First-principles data

[r²SCAN] CuNiTiZn [F-43m], iron substitutional on copper, 1 in 8: substitution energy = 0.14 eV
[GGA-PBEsol] YFeF6, Co substituting for Fe in a sheet, 16.7% Co: net spin moment of the cell = 29 μB, largest spin moment on one atom = 4.050 μB